DFT results

monoclinic Pd2AuF6 (C2/m)
functional: HSE06
theoretical Eg^dir: 2.08 eV
theoretical electronic band gap Eg with SOC included: 1.99 eV

monoclinic Cs3DyEr2Te6 (C2/m)
functional: HSE06
remark: 4f levels left out
theoretical Eg^dir: 2.57 eV
theoretical electronic band gap Eg with SOC included: 1.58 eV
theoretical Eg^dir (with SOC): 2.39 eV

trigonal PbAlOsO6 (P312)
functional: r²SCAN
theoretical Eg^dir: 0.22 eV
theoretical electronic band gap Eg with SOC included: 0.00 eV

monoclinic ordered CsGa0.5Al0.5Se2 (C2)
functional: HSE06
theoretical Eg^dir: 3.67 eV
theoretical electronic band gap Eg with SOC included: 3.64 eV

rhombohedral ZnMn3O7 (R-3)
functional: HSE06
theoretical Eg^dir: 3.45 eV

Ba3Pt2O7 (Cc)
functional: HSE06
theoretical Eg^dir: 0.67 eV

monoclinic Cs3NpO2Cl4 (C2/c)
functional: r²SCAN+U
theoretical Eg^dir: 2.85 eV
theoretical electronic band gap Eg with SOC included: 2.66 eV

rhombohedral ordered Ba0.5Sr0.5CrO4 (R-3)
functional: HSE06
theoretical Eg^dir: 4.61 eV
theoretical electronic band gap Eg with SOC included: 4.58 eV